Computed values

Q: What does rev-vdW-DF2 give for *SiFN(CH₃)₂ → *SiN(CH₃)₂ + *F on TaSi₂(101̄2) (Si-terminated) (remark: not checked against measurements)?
A: The reaction energy (each species adsorbed separately) is 0.25 eV.

Task: estimate the optB88-vdW//rev-vdW-DF2 result for the reaction SiHOC(CF3)(CHC(CF3)(O))* → SiOC(CF3)(CHC(CF3)(O))* + H* on Ir(111) (remark: not checked against measurements).
Answer: reaction energy (each species adsorbed separately) 0.02 eV

Q: What does rev-vdW-DF2 give for *RuF₂ → *RuF + *F on RuAl(100) (Al-terminated) (remark: this method puts whole depositions too far uphill)?
A: The reaction energy (each species adsorbed separately) is -0.41 eV.

Q: What does rev-vdW-DF2//r2SCAN+rVV10 give for the etch step (*Si)SiF3 + HCl(g) → *SiH + SiClF3(g) (HCl breaking the last Si-Si back bond; once the site has reacted with 2 HF) on Si(100)-(2×1), with one H on each dimer atom (1.18 nm² cell) (remark: not checked against measurements; other bonds change too; the product probably lies well above its usual form)?
A: The reaction energy (from the separated reactants to the separated products) is -0.02 eV.

Task: estimate the rev-vdW-DF2 result for the MoSi₂(101̄1) surface reaction SiI₃OH* → SiI₂OH* + I* (hexagonal crystal structure, Si-terminated slab) (remark: not checked against measurements; the surface itself rearranges).
Answer: reaction energy (each species adsorbed separately) -1.55 eV

Task: estimate the r2SCAN+rVV10//rev-vdW-DF2 result for the reaction Mo(PhEt)2* + O* → Mo(PhEt)* + cyclo[C(CH2CH3)(O)CHCHCHCHCH]* on Mo(110) (PhEt: ethylbenzene) (remark: this method puts whole depositions too far uphill).
Answer: reaction energy (each species adsorbed separately) -1.68 eV

Task: estimate the rev-vdW-DF2 on r2SCAN+rVV10 geometries result for the reaction Si-CH3 + H2O → Si-OH + CH4 of one molecule with one Si-CH3 bond in organosilicate glass (SiCOH) with CH3/Si = 1/3 (Si₃₀C₁₀O₅₅H₃₀ model) (for one 1.83 Å Si–C bond selected for low product energy, attacked Si coordinated by 3 O and 1 C, leaving C by 3 H and 1 Si, at 109°, 112° and 113° to the breaking bond) (remark: the same calculation in r2SCAN+rVV10 missed its lab check on reaction energies; the glass is a bond-switching model).
Answer: reaction energy (from the free gas and the empty glass, with the by-product removed to the gas, negative if favourable) -1.35 eV

Task: estimate the optB88-vdW//rev-vdW-DF2 result for the reaction Al(N(CH3)2)3* + TiCpCl3* → Al(N(CH3)2)3Cl* + TiCpCl2* on Al-terminated γ-TiAl(110) (remark: this method puts whole depositions too far uphill).
Answer: reaction energy (each species adsorbed separately) -0.95 eV

Q: What does rev-vdW-DF2//r2SCAN+rVV10 give for the etch step (*CH2)2(*O)SiF + H(g) → (*CH2)(*O)SiF• + *CH3 (H• breaking the Si-C back bond, from the C side; CH2 in place of two of the site's O neighbours) on hydroxylated α-cristobalite SiO₂(101) with 4.9 single silanols per nm² (in-plane supercell area: 1.63 nm2) (remark: not checked against measurements; the product probably lies well above its usual form)?
A: The reaction energy (from the separated reactants to the product) is -0.33 eV.

Q: What does r2SCAN+rVV10 give for the etch step *Pt + *Cl → PtCl(g) (the Pt is an adatom, and takes Cl from the terrace) on Pt(111) with 0.9 Cl per nm² on its terrace (1.07 nm² cell) (remark: not checked against measurements; its electronic state is in doubt)?
A: The reaction energy (to the adsorbed products, before desorption) is -0.36 eV and the reaction energy (to the adsorbed product in its lowest form found) is -0.50 eV.

Task: estimate the RPBE//r2SCAN+rVV10 result for the etch step *RhF3 + *F → RhF4(g) (the Rh is an adatom, and takes F from the terrace) on Rh(111) with 9.1 F per nm² on its terrace (0.99 nm² cell) (remark: not checked against measurements; its electronic state is in doubt; r2SCAN+rVV10's magnetism here may be an artefact).
Answer: reaction energy (to the adsorbed products, before desorption) -0.49 eV and reaction energy (to the adsorbed product in its lowest form found) -0.43 eV

Q: What does r2SCAN+rVV10//rev-vdW-DF2 give for the conversion of RhH(PF₃)₄* + H* to Rh(PF₃)₄* + H₂* on the Si-terminated (011) slab of RhSi in the MnP structure (unit cell with b < a < c) (remark: this method puts whole depositions too far uphill)?
A: The reaction energy (each species adsorbed separately) is -0.47 eV.

Task: estimate the rev-vdW-DF2 result for the reaction Al(Me-amd)(C2H5)2* → Al(C2H5)2* + Me-amd* on Al/Sc-terminated Al3Sc(111) (Me-amd: N,N'-dimethylacetamidinate) (remark: this method puts whole depositions too far uphill).
Answer: reaction energy (each species adsorbed separately) -0.28 eV

Task: estimate the RPBE//rev-vdW-DF2 result for SiHF₃* → SiF₃* + H* on the Si/Ti-terminated C54-TiSi₂(131) surface (lattice parameters a < b < c) (remark: not checked against measurements).
Answer: reaction energy (each species adsorbed separately) -0.21 eV

Q: What does r2SCAN+rVV10//rev-vdW-DF2 give for cyclo[C(C)CCHCHCH]* → CCHCHCHCC* on the Al/Ni-terminated (110) surface of NiAl (remark: not checked against measurements)?
A: The reaction energy (each species adsorbed separately) is 0.05 eV.

Q: What does optB88-vdW//rev-vdW-DF2 give for the fragmentation Ta(CH₃)₃(NH₃)Cl₂(a) → Ta(CH₃)₃Cl₂(a) + NH₃(a) on (101̄1)-oriented ε-TaN with nitrogen termination (remark: this method puts whole depositions too far uphill)?
A: The reaction energy (each species adsorbed separately) is -1.01 eV.

Q: What does r2SCAN+rVV10 give for the reaction N-H* + Ru(PhEt)(Et-chd) → N-Ru(Et-chd)(PhEt·H)* (Ru(PhEt)(Et-chd) = (1-ethyl-1,4-cyclohexadiene)(ethylbenzene)ruthenium) at a full inhibitor layer of acetylacetone (enol) (bound by Hacac + NH2* → C5H7O2* + NH3; 3.4 per nm²), less one molecule per cell, on a-Si₃N₄ surface bearing 4.3 NH₂ groups and 4.3 NH groups per nm² (1.16 nm² periodic slab model) (remark: not checked against measurements; its edge-sharing tetrahedra may be unusually reactive; one patch of a glass that a learned potential made; the slab has a lower form)?
A: The reaction energy (from the separated reactants to the adsorbed products) is 1.92 eV.

Task: estimate the rev-vdW-DF2//r2SCAN+rVV10 result for the reaction O-H* + SiH3Me → O-SiH2Me* + H2 (SiH3Me = methylsilane) on amorphous HfO2 with 6.7 OH per nm² (1.19 nm² cell) (remark: not checked against measurements; one patch of a glass that a learned potential made; other bonds change too).
Answer: reaction energy (from the separated reactants to the adsorbed products) -0.75 eV, reaction energy (from the separated reactants to the separated products) -0.68 eV and desorption energy of the gaseous product 0.07 eV

Task: estimate the r2SCAN on r2SCAN+rVV10 geometries result for the reaction Zr-O + HCl → Zr-Cl + H-O of one molecule with one Zr-O bond in non-crystalline ZrO₂ (average of 3 typical bonds) (remark: the same calculation in r2SCAN+rVV10 missed its lab check on reaction energies; a learned potential made the glass; the search is unsure in glasses with a metal; many such bonds gave no path; at some sites the attacked bond doesn't fully break; at some sites it includes a lasting rearrangement of the glass).
Answer: reaction energy (from the free gas and the empty glass, negative if favourable) 1.45 eV

Q: What does RPBE//rev-vdW-DF2 give for the reaction CHCCHO* → CHCCO* + H* on Cu(111) (remark: not checked against measurements)?
A: The reaction energy (each species adsorbed separately) is 0.24 eV.

Q: What does RPBE//rev-vdW-DF2 give for the conversion of Al(N(CH₃)₂)F(ad) to AlF(ad) + N(CH₃)₂(ad) on the mixed Al/Rh termination of RhAl(110) (remark: this method puts whole depositions too far uphill)?
A: The reaction energy (each species adsorbed separately) is 0.56 eV.

Task: estimate the r2SCAN+rVV10//rev-vdW-DF2 result for CHCHCHCHC* + O* -> CCHCHCHC* + OH* on Ru (0001) (remark: not checked against measurements).
Answer: reaction energy (each species adsorbed separately) 0.36 eV

Q: What does rev-vdW-DF2 give for CH₃CH* → CH₂CH* + H* on the Mo/N-terminated β-Mo₂N(001) surface (remark: not checked against measurements)?
A: The reaction energy (each species adsorbed separately) is -0.25 eV.

Task: estimate the rev-vdW-DF2//r2SCAN+rVV10 result for the reaction O-H* + HfCl4 → O-HfCl3* + HCl on amorphous Ta2O5 with 4.7 OH per nm² (1.27 nm² cell) (remark: not checked against measurements; one patch of a glass that a learned potential made; other bonds change too; the slab has a lower form).
Answer: reaction energy (from the separated reactants to the separated products) -1.23 eV and desorption energy of the gaseous product 0.30 eV